DFT results

[LC-ωPBE-D3(BJ)/SMD//B3LYP-D4] H3PO4 cleavage of the Ti-N bond in Ti(NH2)3-NHTi(NH2)3, a cluster model of N-rich Ti nitride, in aqueous solution, 3 added explicit waters, c(etchant) = 1 mol/L, via initial addition of the new group to the metal (remark: this method missed its lab check; the change with temperature is unreliable; the metal has fewer neighbors than in many solids, so may react far more easily than its film; the metal may hold too few waters; ωB97M-V's barriers on metals are below measured ones; forms with a further bridge, which can be much lower, were left out): log10 of the Eyring rate per bond in s⁻¹ (80 °C, 1 mol/L of etchant) = 4.2, log10 of the Eyring rate per bond in s⁻¹ (160 °C, 1 mol/L of etchant) = 5.8
[HSE06 on r²SCAN+rVV10 geometries] cation-codoped polar orthorhombic ZrO2 containing Sc (9.38% of cation sites) and V (9.38% of cation sites), zero stress, one Zr26Sc3V3O64 SQS supercell, best unconstrained minimum-energy path found for switching 32 f.u.: theoretical band gap (at the transition state) = 3.64 eV
[r²SCAN on r²SCAN+rVV10 geometries] HfO2(001) (monoclinic, aminated, 3.8 bridging NH2 + 3.8 bridging OH per nm²), F atom (bonded to 2 Hf of the surface) of reacted hexafluorobutadiene (split into C4F5 (on O) and F (on Hf)), θ = 0.95 nm⁻² (remark: the surface is metastable, as it has a lower form; other products may be lower): Bader charge of F (ground state) = -0.78 e, Bader charge of F (with the core hole, counting its charge) = -0.03 e, adsorbate's gain of Bader electrons with the core hole (which overstates the charge transfer) = 0.16
[RPBE + harmonic transition-state theory on rescaled rev-vdW-DF2 geometries and vibrations] migration of atomic oxygen out toward the stepped (10-15) face of ruthenium, weakest-bound of 15 O adatoms per supercell (14.8 atoms/nm²), from its preferred site 2.15 to 4.3 Å below the surface to its preferred subsurface site in the top 2.15 Å, others still adsorbed (remark: not checked against measurements): log10 of the rate constant in s⁻¹ (200 °C) = -1.5, log10 of the rate constant in s⁻¹ (300 °C) = 1.1, log10 of the rate constant in s⁻¹ (400 °C) = 2.9
[HSE06 + one-dimensional multiphonon theory] sapphire (Al2O3), substitutional carbon on the oxygen site paired with a hydrogen interstitial, net magnetization 1 μB (q = -2), 0 μB (q = -3) (remark: one charge is never the lowest (negative U); the pair isn't bound at some charges; the carrier changes its orbital on the way; from an extrapolated curve; other routes probably dominate; such values missed their lab check badly, and real capture can be far faster): direct multiphonon capture cross-section at 300 K (hole capture at charge -3) = 5.4e-24 cm², direct multiphonon capture cross-section at 150 K (hole capture at charge -3) = 1.4e-24 cm², direct multiphonon capture cross-section at 450 K (hole capture at charge -3) = 4.6e-23 cm², direct multiphonon capture coefficient at 300 K (hole capture at charge -3) = 4.3e-17 cm³/s, activation energy of the capture cross-section near 300 K (hole capture at charge -3) = 0.11 eV
[PBE0-D3(BJ)//ωB97X-D3(BJ)] the gas-phase ligand exchange SiHCl3 + SiH4 → SiH2Cl2 + SiH3Cl (remark: not checked against measurements): reaction enthalpy at 298 K = 7.7 kJ/mol
[hybrid DFT (HSE06)] Ge4SeS3 (P-1), W on Ge's site, an ordered alloy, on the 2i site with 3 S neighbours at a mean 2.44 Å: highest stable charge = 1 e, lowest stable charge = -2 e
[transition-state theory with Eckart tunneling on ωB97M-V//ωB97X-D3(BJ)] the gas-phase silylation PtCl2(CO)2 + SiHCl3 → Pt(SiCl3)Cl(CO)2 + HCl (remark: not checked against measurements; a lower saddle may exist): log10 of the reaction probability per collision (100 °C, high-pressure limit) = -23.0, log10 of the reaction probability per collision (200 °C, high-pressure limit) = -19.4, log10 of the reaction probability per collision (300 °C, high-pressure limit) = -17.0, log10 of the reaction probability per collision (400 °C, high-pressure limit) = -15.4
[RPBE] Cu_Al at the Σ7 (321)[-111] STGB in CsCl-type RuAl, 1.0 at/nm² of solute (remark: not checked against measurements): segregation energy from the same sort of site in bulk RuAl (negative if bound) (most stable site) = -0.41 eV
[PBE0-D3(BJ) on r²SCAN+rVV10 geometries] SrTiO3 (amorphous), reaction Sr-O + H2 → Sr-H + H-O of one molecule with one Sr-O bond, site: one bond selected for low TS energy, length: 2.55 Å, attacked Sr neighbours: 8 O, leaving O neighbours: 2 Ti + 2 Sr, angles to the bond at O: 99°, 118°, 155° (remark: the same calculation in r2SCAN+rVV10 missed its lab check on reaction energies; a learned potential made the glass; other bonds change too; the search is unsure in glasses with a metal; reducing the cations instead may be far more favourable; the attacked bond doesn't fully break): reaction energy (from the free gas and the empty glass, negative if favourable) = 0.04 eV
[DFT (r2SCAN)] SiO2/Si(001) interface (model 2), Si dangling bond (backed by three Si, a centre of the Pb family) with added H near the interface, z = 1.1 Å into Si, with z = 0 at interface 1 (remark: one site in one model; shallow levels aren't counted; a lower structure may be missing): stable charge across the gap of Si = 0.00 e
[transition-state theory with Eckart tunneling on ωB97M-V//ωB97X-D3(BJ)] reaction of RhCl3 with SiHCl3 to form Rh(SiCl3)Cl2 and HCl in the gas phase (remark: not checked against measurements; a ground state's spin is unsure; overstated, as the saddle lies below the reactants): log10 of the reaction probability per collision (100 °C, high-pressure limit) = 0.0, log10 of the reaction probability per collision (200 °C, high-pressure limit) = -0.1, log10 of the reaction probability per collision (300 °C, high-pressure limit) = -0.6, log10 of the reaction probability per collision (400 °C, high-pressure limit) = -1.1
[harmonic transition-state theory on RPBE//rev-vdW-DF2] Cl loss from SiClCH3* to give SiCH3* and Cl* on the Si-terminated (210) facet of HfSi (axis convention b < c < a) (remark: the saddle has no imaginary mode on a rigid slab): log10 of the forward rate constant in s⁻¹ (200 °C) = 12.2, log10 of the forward rate constant in s⁻¹ (300 °C) = 12.3, log10 of the forward rate constant in s⁻¹ (400 °C) = 12.4, log10 of the backward rate constant in s⁻¹ (300 °C, per site at unit coverages) = 12.0
[HSE06 on r²SCAN geometries] indium zinc oxide (amorphous, 1 In per 3 Zn), O atom (bonded to 3 In and 1 Zn; 3.77 Å from the defect) at an O vacancy with one H 3.4 Å away (charge -1; as H on metal; the missing O was bonded to 3 In and 1 Zn; the metals nearest to the vacant site are In at 1.7 Å, Zn at 2.0 Å, Zn at 2.2 Å, Zn at 2.7 Å and Zn at 3.0 Å) (remark: such values missed their lab check; a learned potential made the glass; it may ionize in a larger cell; metals trap two of the electrons, and in HSE06 such forms are almost never as stable as charge +1; the sign means little, as η is near 1): quadrupole coupling C_Q of ¹⁷O = -3.98 MHz
[HSE06 (relaxed in HSE06)] self-trapped holes (a peroxide at charge +2) in amorphous In-Ga oxide (In:Ga = 1:5), on atoms within a few Å of an O site at the top of the valence band, originally bonded to Ga at 1.77 Å, Ga at 1.78 Å (remark: a learned potential made the glass; not checked against measurements, and a related check on crystals missed; one site in one model): transition level below conduction band (+2/0) = 2.05 eV, transition level below conduction band (+2/+1) = 1.79 eV, transition level below conduction band (+1/0) = 2.31 eV, transition level above valence band (+2/0) = 1.10 eV, transition level above valence band (+2/+1) = 1.36 eV, transition level above valence band (+1/0) = 0.84 eV
[r²SCAN with HSE06 band edges] ordered Mg0.25Zn0.75Se (P-43m), substitutional rhodium on the magnesium site, atomically ordered alloy, each species in equilibrium with its pure elemental phase (remark: not checked against measurements): formation energy with Fermi level in mid gap = 3.58 eV, most stable charge with Fermi level in mid gap = 0.00 e
[r²SCAN on r²SCAN+rVV10 geometries] bare (10-10)-oriented β-Si3N4 surface, intact adsorbed H2S, θ = 0.76 nm⁻²: shift of the vacuum level by the adsorbate (relative to the adsorbate-free surface) = -1.11 eV
[r²SCAN on HSE06 geometries] 3C-SiC (F-43m), W on Si's site, 3C polytype, charge +1, spin 1/2, about D2d symmetry, nucleus: W with 4 C at 1.99 Å, part of the defect and with the most spin (remark: transition-metal guests' couplings missed their lab check; the orbital term is left out, and may be large; the isotropic part lacks core polarization; in a test radical the isotropic part was over 25% off the all-electron value): axial ¹⁸³W hyperfine coupling b (A∥ = a + 2b) = -20.6 MHz
[HISS] an O vacancy with added Cl near the interface of amorphous HfO2 on amorphous InGaZnO4, 5.7 Å into the amorphous HfO2 from interface 1 (remark: one site in one model; shallow levels aren't counted; the passivant doesn't stay bonded at the defect; includes a wider rearrangement of the stack; its depth differs with its charge): stable charge with the Fermi level at the VBM of amorphous InGaZnO4 = 3 e, stable charge with the Fermi level at the CBM of amorphous InGaZnO4 = 1 e
[DFT-PBEsol] supported Sn_3 cluster on bare WC(0001), W-terminated, most stable cluster geometry obtained, surface reaction not included (remark: the same calculation in r2SCAN+rVV10 missed its lab check): binding energy per atom against isolated adatoms (positive if bound) = 0.48 eV, energy to detach one atom as an isolated adatom = 0.84 eV
[r²SCAN+rVV10] H-passivated GaN(000-1), neutral Sb atom on N's site, 0.75 ML H coverage, 1.05 nm² surface cell (remark: includes a rearrangement of the surface): mean length of the Sb atom's bonds to the host (in the top atomic layer (a covered site)) = 2.73 Å, mean length of the Sb atom's bonds to the host (in the top atomic layer (a threefold site)) = 2.59 Å, mean length of the Sb atom's bonds to the host (in the third atomic layer) = 2.42 Å, mean length of the Sb atom's bonds to the host (in the fifth atomic layer) = 2.40 Å
[ωB97X-D3(BJ)] gas-phase conversion of TaH(CH3)2Cl2 to TaH2(CH3)Cl2 via protonolysis by H2 with release of CH4: reaction entropy at 298 K and 1 bar = 18.1 J/(mol K), zero-point contribution to the reaction enthalpy = 17.4 kJ/mol
[HSE06 on r²SCAN geometries] indium gallium oxide (amorphous, 1 In per 2 Ga), Ga atom (bonded to 5 O at 1.86 to 2.34 Å), sample 6, generated by quenching, no defect introduced (remark: such values missed their lab check; a learned potential made the glass): quadrupole coupling C_Q of ⁷¹Ga = -11.9 MHz
[optB88-vdW//rev-vdW-DF2] Ni(CH3N(CH3)CH2C(CH3)O)* → Ni* + CH3N(CH3)CH2C(CH3)O* on the Al-terminated NiAl(100) surface (remark: this method puts whole depositions too far uphill): reaction energy (each species adsorbed separately) = -0.42 eV